Simulation summary

Within r2SCAN+rVV10, the short-circuited Pt/o-Hf0.5Zr0.5O2/Pt heterostructure (polar Pca2_1 phase, all layers (111)-oriented) (6 cation planes thick, ordered alloy, fcc Pt strained to fit the film, abrupt single-domain model, polarization counted from cubic fluorite, with Nb in place of all the outermost cations and 1/2 O added for each outermost cation at its top interface, polarized away from the top interface) (remark: not checked against measurements; an electrode reconstructed) is found to have a ratio of the out-of-plane polarization in the middle of the film to that of the bulk of 109 %. a shorted capacitor of wurtzite Al0.67Sc0.33N (0001) between Ti-ended TiN(111) electrodes (8 cation planes thick, ordered alloy with zigzag chains of the rarer cation, rock-salt TiN strained to fit the film, abrupt single-domain model, with W in place of the metal of the electrode's first plane at its top interface, polarized toward the top interface) was studied in r2SCAN+rVV10 (remark: not checked against measurements; the electrode is strained by up to 5.6%; an electrode reconstructed), where its ratio of the out-of-plane polarization in the middle of the film to that of the bulk equals 104 %. Within r2SCAN+rVV10, a wurtzite AlN(0001) film sandwiched between Ti-terminated TiN(111) electrodes under short-circuit conditions (8 cation planes thick, rock-salt TiN strained to fit the film, abrupt single-domain model, with 1/3 N removed for each outermost cation at its top interface, polarized toward the top interface) (remark: not checked against measurements) is found to have a ratio of the out-of-plane polarization in the middle of the film to that of the bulk of 100 %. Within r2SCAN+rVV10, a ferroelectric Pca2_1 Hf0.5Zr0.5O2(001) film sandwiched between Ti-terminated TiN(111) electrodes under short-circuit conditions (t = 8 cation planes, cation-ordered alloy, rock-salt TiN strained to lattice-match the film, sharp single-domain model, P measured from the cubic fluorite phase, Al substituted for the electrode metal in its first plane at the top interface, P directed toward the top interface) (remark: not checked against measurements; the film became distorted at an interface) is found to have a ratio of the out-of-plane polarization in the middle of the film to that of the bulk of 89 %.